First-principles data

At the PW91 level, the (110) surface of MnRh [Pm-3m] (8.5 Å film) shows an electronic density of states near the Fermi level (within about 0.2 eV) of 1.035 states/eV per atom, a spin polarization around the Fermi energy of 43.63 % and a maximum site-projected spin moment of 3.922 μ_B.

At the DFT-PBEsol level, the (100) surface of TaNi3 [Pmmn] (8.4 Å film) shows an electronic density of states near the Fermi level (within about 0.2 eV) of 0.670 states/eV per atom.

At the rev-vdW-DF2 level, an ultrathin sheet of orthorhombic MoReS4 [Pmma, orthorhombic] (1 layer thick) shows an electronic density of states near the Fermi level (within about 0.2 eV) of 0.526 states/eV per atom.

According to DFT-PBEsol, the (010) surface of orthorhombic NiPdSi2 [Pmn21, orthorhombic] (slab thickness = 5.4 Å) has an electronic density of states near the Fermi level (within about 0.2 eV) of 0.685 states/eV per atom.

According to BLYP, B27 SiTi has an electronic density of states near the Fermi level (within about 0.2 eV) of 0.356 states/eV per atom.

According to DFT-PBE, the (11-20) surface of rhombohedral CSi3 [R3m, rhombohedral] (slab thickness = 5.1 Å) has an electronic density of states near the Fermi level (within about 0.2 eV) of 0.352 states/eV per atom.

At the DFT-PBEsol level, the (100) surface of MoSi2-type PdTi2 [I4/mmm, tetragonal] (slab thickness = 7.7 Å) shows an electronic density of states near the Fermi level (within about 0.2 eV) of 1.277 states/eV per atom.

At the DFT-PBE level, trigonal Co2NiSi6 [P-3m1, trigonal] shows an electronic density of states near the Fermi level (within about 0.2 eV) of 0.239 states/eV per atom.

According to DFT-PBEsol, the (110) surface of TaNb [Pm-3m] (11.6 Å film) has an electronic density of states near the Fermi level (within about 0.2 eV) of 1.349 states/eV per atom.

According to DFT (LDA), a (11-20)-oriented film of Al2Mg (~7 Å thick ({110} of the parent cubic lattice), outermost Al replaced by Sn) (remark: doubtful) has an electronic density of states near the Fermi level (within about 0.2 eV) of 0.543 states/eV per atom.

At the DFT-PBEsol level, the (100) surface of gamma-MoNi3 (slab thickness = 4.2 Å) shows an electronic density of states near the Fermi level (within about 0.2 eV) of 0.840 states/eV per atom.

According to DFT-PBE, the (110) surface of orthorhombic Cu3Ni [Pmmm, orthorhombic] (slab thickness = 6.2 Å) (remark: doubtful) has an electronic density of states near the Fermi level (within about 0.2 eV) of 0.502 states/eV per atom.

At the DFT-PBEsol level, the (11-20) surface of AgAl6 [R-3] (3.8 Å film) shows an electronic density of states near the Fermi level (within about 0.2 eV) of 0.365 states/eV per atom.

At the DFT-PBEsol level, a sheet of 1T-PtSe2 [P-3m1] (3 layers) (remark: doubtful) shows an electronic density of states near the Fermi level (within about 0.2 eV) of 0.185 states/eV per atom.

At the rev-vdW-DF2 level, CuSnS2 [P4mm] shows an electronic density of states near the Fermi level (within about 0.2 eV) of 0.359 states/eV per atom and a Fermi-surface average of vF of 5.908 10⁵ m/s.

According to DFT-r2SCAN, a (0001) film of Ni (about 12 Å thick) has an electronic density of states near the Fermi level (within about 0.2 eV) of 1.445 states/eV per atom, a spin polarization around the Fermi energy of -79.97 % and a maximum site-projected spin moment of 0.812 μ_B.

According to RPBE, rhombohedral IrPd [R-3m, rhombohedral] has an electronic density of states near the Fermi level (within about 0.2 eV) of 1.192 states/eV per atom and a Fermi-surface average of vF of 4.105 10⁵ m/s.

According to DFT-PBEsol, the (010) surface of PtPdSi2 [Pmc21] (6.0 Å film) has an electronic density of states near the Fermi level (within about 0.2 eV) of 0.515 states/eV per atom.

At the DFT-PBEsol level, anti-NiAs-type NNb shows an electronic density of states near the Fermi level (within about 0.2 eV) of 0.203 states/eV per atom and a Fermi-surface average of vF of 4.712 10⁵ m/s.

According to DFT-PBE, a (100)-oriented film of Al2Cd (~9 Å thick ({110} of the parent cubic lattice), outermost Cd replaced by Sn) (remark: doubtful) has an electronic density of states near the Fermi level (within about 0.2 eV) of 0.518 states/eV per atom.

At the DFT-PBEsol level, CoPtNi [P4/nmm] (remark: doubtful) shows an electronic density of states near the Fermi level (within about 0.2 eV) of 1.236 states/eV per atom and a spin polarization around the Fermi energy of -63.47 %.

According to DFT-PBEsol, a (110)-oriented film of In (roughly 10 angstroms thick) has an electronic density of states near the Fermi level (within about 0.2 eV) of 0.467 states/eV per atom.

According to PW91, α′-Ag3In [Pm-3m, cubic] (remark: doubtful) has an electronic density of states near the Fermi level (within about 0.2 eV) of 0.316 states/eV per atom.

At the PBE+D3(BJ) level, an ultrathin sheet of orthorhombic LaLuTe6 [Amm2, orthorhombic] (1 layer thick) shows an electronic density of states near the Fermi level (within about 0.2 eV) of 0.235 states/eV per atom.

According to revPBE, the (11-20) surface of rhombohedral PdPtTe2 [R3m, rhombohedral] (slab thickness = 8.0 Å) has an electronic density of states near the Fermi level (within about 0.2 eV) of 0.680 states/eV per atom.

According to DFT-PBEsol, trigonal BInSb2 [P3m1, trigonal] has an electronic density of states near the Fermi level (within about 0.2 eV) of 0.260 states/eV per atom and a Fermi-surface average of vF of 4.837 10⁵ m/s.

According to DFT-PBE, the (010) surface of monoclinic AsNb3P3Ta [Cm, monoclinic] (slab thickness = 5.0 Å) has an electronic density of states near the Fermi level (within about 0.2 eV) of 0.764 states/eV per atom.

At the DFT (LDA) level, the (110) surface of tetragonal NiRu [P4/mmm, tetragonal] (slab thickness = 5.4 Å) shows an electronic density of states near the Fermi level (within about 0.2 eV) of 1.651 states/eV per atom.

At the r2SCAN+D3(BJ) level, trigonal BrY [P-3m1, trigonal] shows an electronic density of states near the Fermi level (within about 0.2 eV) of 1.385 states/eV per atom and a Fermi-surface average of vF of 2.009 10⁵ m/s.

According to DFT (LDA), an ultrathin sheet of monoclinic NbS4Sn [P2/m, monoclinic] (1 layer thick) has an electronic density of states near the Fermi level (within about 0.2 eV) of 0.451 states/eV per atom.

According to DFT-PBEsol, the (11-20) surface of delafossite CoO2Pt (slab thickness = 8.4 Å) has an electronic density of states near the Fermi level (within about 0.2 eV) of 0.570 states/eV per atom, a spin polarization around the Fermi energy of -19.53 % and a maximum site-projected spin moment of 1.506 μ_B.

According to DFT-PBE, the (110) surface of cubic CdSm [Pm-3m, cubic] (slab thickness = 5.5 Å) has an electronic density of states near the Fermi level (within about 0.2 eV) of 4.299 states/eV per atom, a spin polarization around the Fermi energy of 80.40 % and a maximum site-projected spin moment of 5.627 μ_B.